Bi-segregated Mo(110)/TiN(001) coincidence interface, substituting on the most open Mo site, one solute atom per 0.84 nm², matched at 12:10 surface cells, rotated by 26.2°, TiN strained by -1.9% and -4.1% by r2SCAN (remark: not checked against measurements; an idealized interface, with no sites tried inside the TiN) → segregation energy relative to a substitutional site in bulk Mo (negative = favorable segregation) -0.99 eV
Si-H bond cleavage of cluster Si(GeH$_3$)$_3$-H (SiGe model) by H2O(aq) helped by NH$_3$, 3 further explicit waters, etchant at 1 mol/L, associative path by ωB97M-V/SMD//B3LYP-D4 (remark: this method missed its lab check) → gas-phase electronic component of the free-energy barrier at 25 °C 35.6 kJ mol⁻¹, continuum solvation contribution to the Gibbs energy of activation at 25 °C 21.3 kJ mol⁻¹, ΔZPVE term in ΔG‡ (25 °C) -6.1 kJ mol⁻¹, thermal enthalpy term in the activation free energy at 25 °C -0.2 kJ mol⁻¹, entropy correction (-TΔS) to the Gibbs activation energy at 25 °C 57.7 kJ mol⁻¹
clean RuAl(110) surface, ordered monolayer of the thiol C2H6S (R-SH → RS* + ½ H2, R = ethyl) by BEEF-vdW on rev-vdW-DF2 geometries (remark: not checked against measurements; r2SCAN+rVV10's magnetism here may be an artefact; a small difference, which magnifies errors) → reaction energy ΔE$_r$ per molecule inserted into the monolayer (from 3.19 to 3.99 molecules/nm², negative if downhill) -2.2 eV, reaction energy ΔE$_r$ per molecule inserted into the monolayer (from 3.99 to 5.32 molecules/nm², negative if downhill) -1.2 eV
amorphous phase of Ta$_3$N$_5$, reaction Ta-N + H2S → Ta-SH + H-N of one molecule with one Ta-N bond, at the bond with the lowest transition state found by r2SCAN+rVV10 (remark: barely checked against measurements; a learned potential made the glass; probably about 0.2 eV too low, to judge by coupled cluster on molecules; the search is unsure in glasses with a metal; the molecule may have easier ways to react; the attacked bond doesn't fully break) → E$_{TS}$ − E(lowest state of the molecule beside the bond) 0.31 eV
amorphous phase of GeSe$_2$, reaction Ge-Se + H2S → Ge-SH + H-Se of one molecule with one Ge-Se bond, at one 2.44 Å bond picked for a low transition state, with the attacked Ge bonded to 2 Se, and the leaving Se to 2 Ge at an angle of 94° to the bond by PBE0-D3(BJ) on r2SCAN+rVV10 geometries (remark: not checked against measurements; a learned potential made the glass) → pre-reactive complex energy relative to the separated reactants (free molecule and empty glass) -0.30 eV
H adatom added to Al/Ni-terminated NiAl(110) precovered with H at 8.5 nm⁻², 1.64 nm² cell by rev-vdW-DF2 → q$_{Bader}$(ads) -0.53 e, work-function difference between the surface with and without the adsorbate 0.04 eV, highest-frequency harmonic mode of the adsorbate 1361 cm⁻¹
zinc-blende GaAs, missing arsenic atom paired with a beryllium dopant on a gallium site, charge -1, spin 1/2, about Cs symmetry, nucleus: Ga with 3 As at 2.51 to 2.64 Å and 1 Ga at 2.85 Å, 3.55 Å from the atom with the most spin, mean of 2 alike by DD-PBE0 on HSE06 geometries (remark: this charge is never the stable one; the isotropic part lacks core polarization) → ⁶⁹Ga isotropic hyperfine coupling 217 MHz, ⁶⁹Ga anisotropic hyperfine parameter b (A∥ = a + 2b) 7.40 MHz
amorphous In-Ga-Zn oxide (In:Ga:Zn = 1:1:2), Zn atom (with a share of the trapped electrons; neighbours O at 1.98, 2.00 and 2.22 Å; nearest metal In at 2.67 Å; 1.42 Å from the defect) at an O vacancy with one H 3.7 Å away (charge -1; as H on metal; the missing O was bonded to 2 Ga and 1 Zn; the metals nearest to the vacant site are Zn at 1.4 Å, In at 1.9 Å, Zn at 2.3 Å, Ga at 3.0 Å and Zn at 3.3 Å) by r2SCAN (remark: a learned potential made the glass; metals trap two of the electrons, and in HSE06 such forms are almost never as stable as charge +1) → excess s-electron population in the atomic sphere over that of the same atom in the absence of the defect 0.06
interstitial O near the interface of amorphous Al2O3 on β-Ga2O3(-201), 0.7 Å into the β-Ga2O3 from interface 1, bonded to 1 Al + 1 Ga + 1 O at charge +1, bonded to 3 Al at charge -2, Fermi level at the VBM of β-Ga2O3, against O2 molecules by r2SCAN (remark: one site in one model; not checked against measurements) → ΔE$_f$, charge state +1 1.38 eV, ΔE$_f$, charge state 0 1.87 eV
wet-etch reaction in which aqueous OH⁻ breaks the Ge-Ge bond of germanium modeled as a Ge(OH)F$_2$-GeH$_3$ cluster, 3 further explicit waters, etchant at 1 mol/L, associative path by r2SCAN-D4/SMD//B3LYP-D4 (remark: this method missed its lab check; the change with temperature is unreliable; ωB97M-V's barriers for Ge and SiGe are far above those from measured etch rates) → log10 of the Eyring rate constant per bond (s⁻¹) at 80 °C and 1 M etchant -5.2
SiH3(NMe2) adsorbed on amorphous Si3N4 with 4.3 F and 4.3 NH per nm², coverage 0.86 per nm², intact by r2SCAN+rVV10 (remark: one small patch, and a learned potential made the glass; the surface is metastable, as it has a lower form) → E$_{def}$,surf 0.02 eV, deformation energy of the adsorbate 0.02 eV, ΔE$_{int}$ of the deformed adsorbate and slab -0.71 eV, dispersion component of the adsorption energy from the nonlocal correlation functional -0.32 eV
Ti adatom on the Si-terminated C54 TiSi$_2$(011) surface, top atoms shifted to the lowest form found in the cut's own cell, with a the shortest axis and c the longest by RPBE + transition-state theory with r2SCAN vibrations (remark: the same calculation in r2SCAN missed its lab check on pure metals' adatoms; its lowest form is Si vacancy plus Si adatom plus Ti adatom; a lower path may exist; a lower form of the defect may exist; uses lower magnetic states in which it wasn't relaxed; this form of the face wouldn't be stable in equilibrium) → log₁₀(D$_⊥$ / cm² s⁻¹) of the defect at 300 °C, perpendicular to [$\bar{1}$00] -12.9, decimal logarithm of the thickness-weighted surface mass diffusivity δD in cm³/s at 100 °C, across [$\bar{1}$00], in the stoichiometric crystal -32.3, decimal logarithm of the thickness-weighted surface mass diffusivity δD in cm³/s at 300 °C, across [$\bar{1}$00], in the stoichiometric crystal -24.5, decimal logarithm of the thickness-weighted surface mass diffusivity δD in cm³/s at 400 °C, across [$\bar{1}$00], in the stoichiometric crystal -22.3
SiCl$_2$* → SiCl* + Cl* on F-precovered, Si-terminated Mo$_3$Si(110) (14.8 F/nm²), 1.35 nm² cell by harmonic transition-state theory on RPBE//rev-vdW-DF2 (remark: the surface itself rearranges; the layer rearranges into a lower form than its reference; the layer has a lower arrangement that the search missed; the barrier may be too high, as the path starts above the reactants' lowest state; counts from the reactant's rearranged layer; the top may be too high, as its layer is in a higher form than the reactant's; may include a further rebuilding of the surface; only an estimate, as no saddle converged) → log10 of the forward rate constant in s⁻¹ at 200 °C -6.6, log10 of the forward rate constant in s⁻¹ at 300 °C -3.4, log10 of the forward rate constant in s⁻¹ at 400 °C -1.2
the aqueous cleavage of the Si-N bond of SiF3-N(SiH3)2 (a cluster model of silicon nitride) by HF2⁻, 4 further explicit waters, etchant at 1 mol/L, associative path by ωB97M-V/C-PCM//B3LYP-D4 (remark: this method missed its lab check; ωB97M-V's Si-N barriers are far below those from measured etch rates) → effective activation Gibbs energy at 25 °C (maximum rise above the lowest preceding minimum, reactants included) 30.4 kJ mol⁻¹, log10 of the Eyring rate constant per bond (s⁻¹) at 25 °C and 1 M etchant 7.5
wurtzite GaN in P6$_3$mc, hexagonal, manganese dopant on a gallium site paired with a lithium dopant on a gallium site, charge -2, spin 2, about Cs symmetry by DD-PBE0 on HSE06 geometries → N↑ − N↓ summed over all Ga atoms 0.12 electrons, N↑ − N↓ summed over all Li atoms 0.00 electrons, N↑ − N↓ summed over all Mn atoms 3.81 electrons, N↑ − N↓ summed over all N atoms 0.08 electrons
densified vitreous SiO$_2$, reaction Si-O + HCl → Si-Cl + H-O of one molecule with one Si-O bond, at one 1.62 Å bond picked as typical, with the attacked Si bonded to 4 O, and the leaving O to 2 Si at an angle of 139° to the bond by r2SCAN+rVV10 (remark: this method missed its lab check on reaction energies; the glass is a bond-switching model; the attacked bond doesn't fully break) → ΔE$_r$ with respect to the isolated gas molecule and the empty glass host (exothermic if < 0) 1.86 eV
amorphous In-Ga-Zn-O (In:Ga:Zn = 2:1:1), Ga atom (neighbours O at 1.87, 1.91 and 1.92 Å; H at 1.55 Å; nearest metal In at 3.01 Å; 1.55 Å from the defect) at an O vacancy with one H 2.3 Å away (charge -1; as H on metal; the missing O was bonded to 1 In and 2 Ga; the metals nearest to the vacant site are Ga at 1.7 Å, In at 1.7 Å, Ga at 2.2 Å, Zn at 3.2 Å and In at 3.2 Å) by r2SCAN ΔSCF (remark: not checked against measurements; a learned potential made the glass; it may ionize in a larger cell; metals trap two of the electrons, and in HSE06 such forms are almost never as stable as charge +1; without the cell's charged background, about 0.2 eV higher per unit of positive charge) → Ga 2p XPS binding energy shift vs. the mean over Ga atoms in the defect-free film 0.12 eV
monoclinic HfO$_2$ in P2$_1$/c, monoclinic, scandium dopant on a hafnium site paired with a fluorine dopant on an oxygen site, charge -1, spin 1/2, on the O site with 3 Hf at a mean 2.08 Å, about C1 symmetry, nucleus: Hf with 7 O at 2.04 to 2.26 Å, 5.67 Å from the atom with the most spin by HSE06 → N↑ − N↓ in the atom's Voronoi cell 0.011 electrons, spin-up minus spin-down s occupation in the atom's PAW sphere 0.001 electrons, N$_d$↑ − N$_d$↓ in the atom's PAW sphere 0.010 electrons
corundum (Al$_2$O$_3$), yttrium dopant on an aluminum site paired with a silicon dopant on an aluminum site, charge +1, atom: O with 1 Si at 1.86 Å, 2 Al at 1.86 to 1.93 Å and 1 Y at 2.34 Å, 1.9 Å from the defect by PBEsol ΔSCF on r2SCAN geometries (remark: such values missed their lab check) → O 1s core-level shift relative to the perfect crystal 0.46 eV
4H-SiC (P63mc) with S on 6.25% of the Si sites (3.0×10²¹ cm⁻³), periodic array of neutral dopants, site beside 4 C (quasi-cubic), at the undoped r2SCAN lattice, site symmetry m, no spin-orbit coupling by HSE06 on r2SCAN geometries (remark: not checked against measurements) → calculated ⟨E⟩ − E$_v$ of the impurity band in the bandgap 1.51 eV, calculated bottom of the impurity band in the band gap, measured from the valence band maximum 0.47 eV, calculated energy above the VBM of the top of the impurity band in the bandgap 2.04 eV, fractional occupation of the impurity band in the band gap 100 %, S contribution to the impurity band in the band gap 27 %, degree of localisation of the in-gap impurity band on the atoms neighbouring S 44 %
the aqueous oxidation of the Si-Si bond of SiHF-Si on an edge of a ten-atom cage cut from silicon and capped with H, as on a (100) face (a cluster model of silicon) by H2O2 with F⁻, 3 further explicit waters, etchant at 1 mol/L, its parts already together, multistep oxidation by LC-ωPBE-D3(BJ)/SMD//B3LYP-D4 (remark: this method missed its lab check; B3LYP-D4 and ωB97M-V disagree, so the saddle may be misplaced) → ΔG‡ at 25 °C (maximum rise in G from the reactants or any prior on- or off-path minimum) 89.9 kJ mol⁻¹, per-bond log10 TST rate (rate in s⁻¹) for 1 M preassociated etchant at T = 25 °C -3.0
H2O adsorbed on Ir(211) precovered with 9.1 O per nm², 1.09 nm² cell by r2SCAN+rVV10//rev-vdW-DF2 (remark: the same calculation in rev-vdW-DF2 missed its lab check on clean surfaces; the layer has a lower arrangement that the search missed; the search may have missed a lower arrangement of the layer) → adsorption energy (negative values indicate binding) -1.34 eV, change in E$_{ads}$ with respect to the pristine surface (positive = less strongly bound) -0.44 eV
Ta4N5 in I4/m, Ni on Ta's site by RPBE on r2SCAN geometries (remark: not checked against measurements) → heat of solution of nickel (references: bulk Ni and bulk Ta) 3.04 eV
Pca2₁ Hf$_{0.5}$Zr$_{0.5}$O$_2$ with Al on 6.25% and P on 6.25% of the cation sites, stress-free, one quasi-random Hf14Zr14Al2P2O64 cell, single domain, axis 1 the long one and 3 along the polarization as counted from fluorite by LDA (remark: not checked against measurements; functionals disagree widely) → thin-film piezoelectric coefficient d33,f along c, substrate-clamped -2.34 pm/V
wurtzite AlN in P6$_3$mc, hexagonal, hydrogen interstitial defect paired with a zirconium dopant on an aluminum site, charge -1, spin 1/2, about Cs symmetry, nucleus: Al with 4 N at 1.83 to 1.91 Å, 5.31 Å from the atom with the most spin by PBEsol on HSE06 geometries (remark: the sign means little, as η is near 1) → quadrupole coupling constant C$_Q$(²⁷Al) -3.58 MHz
amorphous Ga-Zn-O with Ga:Zn = 1:5, Zn atom (neighbours O at 1.87, 1.91, 1.95 and 2.31 Å; nearest metal Zn at 2.59 Å; 4.52 Å from the defect) at an O vacancy holding one H (charge 0; as H on metal; the missing O was bonded to 5 Zn; nearest metals Zn at 2.0 Å, Zn at 2.2 Å, Zn at 2.2 Å, Zn at 2.4 Å and Zn at 2.5 Å) by HSE06 on r2SCAN geometries (remark: a learned potential made the glass; it may ionize in a larger cell; this form is never the stable one in HSE06) → s-like net spin within the atom's PAW radius 0.004 electrons, n$_p$↑ − n$_p$↓ within the atomic PAW sphere 0.003 electrons, atomic d spin population ρ$_d$ within the PAW radius 0.001 electrons
near-interface V_N, Si$_3$N$_4$ on the polar faces of GaN, 1.4 Å into the amorphous Si3N4 from interface 2, the N face, (000-1), of GaN against Si3N4 by HSE06 (remark: one site in one model; one charge is only metastable; this method missed its lab check) → Fermi level position above the GaN VBM where the stable charge state changes between +1 and 0 3.31 eV
Si in Fd$\bar{3}$m, cubic, positive (interstitial-type) Frank partial with an Li interstitial, Burgers vector 1/3⟨111⟩, line along ⟨110⟩, fault plane (111), core structure: 5/7 ring, with every atom fourfold, one defect per 15.4 Å of line by HSE06 on r2SCAN geometries (remark: not checked against measurements) → most stable charge state at the dislocation core with the Fermi level at mid-gap 1 e, most stable charge state in the bulk with the Fermi level at mid-gap 1 e
Ti(CH$_3$)Cl$_3$* → Ti(CH$_2$)Cl$_3$* + H* over Al-terminated Al$_3$Ti(110) in the presence of 7.1 CH$_3$ per nm², 1.4 nm² cell by harmonic transition-state theory on r2SCAN+rVV10//rev-vdW-DF2 (remark: the same calculation in rev-vdW-DF2 missed its lab check on clean surfaces' barriers; the layer has a lower arrangement that the search missed; the layer rearranges into a higher form than its reference, and a lower one may exist; the search may have missed a lower arrangement of the layer; the layer is metastable; a lower path may have been missed; may be too fast, as any rise to the separated fragments isn't counted) → log10 of the reactive sticking coefficient at 300 °C, neglecting site blocking by the layer -17.4
surface-hydroxylated anatase TiO$_2$(001) (4.7 OH_t/nm²), Ti atom (in C6H18N3O3Ti; bonded to 3 N, and to O of the surface) of the adsorbed product of the step O-Ti(NMe2)3* + O3 → O-Ti(NMe2)2(NMeCH2-OOOH)* (earlier: Ti(NMe2)4 binds at O-H and loses NMe2 as HNMe2), coverage 0.78 per nm² by HSE06 ΔSCF on r2SCAN+rVV10 geometries (remark: not checked against measurements; the real surface's full reconstruction is left out; the product may have lower forms; less sure for a transition metal in a compound) → core-level Ti 2p3/2 binding-energy shift (relative to Ti bonded to 4 N in gaseous Ti(NMe2)4) 0.87 eV
bare Ge(100) slab with p(2×2) dimer buckling, surface Ge atom (bonded to 3 Ge, and to Ga of the adsorbate; 0.2 Å below the adsorbate-free surface's top heavy atom) beside intact adsorbed GaEt3, coverage 0.78 per nm² by r2SCAN on r2SCAN+rVV10 geometries (remark: at best metastable, as a reacted form is lower) → ground-state QTAIM charge of Ge -0.06 e, q$_{Bader}$(Ge) with the core hole (hole charge included) -0.33 e
B2 Ta1 in P6/mmm, hexagonal, C bound to the B vacancy, C next to 3 B by r2SCAN (remark: the real crystal is probably full of vacancies, unlike this ideal one) → closest C-B contact 1.68 Å, distance from C to the nearest ideal B lattice site (vacant) 0.00 Å